DFT results

transition-state theory on ωB97M-V//r²SCAN+rVV10 run on a-SiO2 (4.1 OH/nm²), tricarbonyl(trimethylenemethane)ruthenium adsorbed on a full inhibitor layer of trimethoxy(phenyl)silane (bound by SiPh(OMe)3 + H* → SiC8H11O2* + CH4O; 2.1 per nm²), less one molecule per cell,, in-plane cell area 1.45 nm², pressure of the gas 10 Pa (remark: not checked against measurements; one patch of a glass that a learned potential made; the reference layer relaxed to a lower form; the slab has a lower form; with estimated vibrations) finished: log10 of the equilibrium fractional coverage by the intact molecule, ignoring reactions (250 °C) = -6.5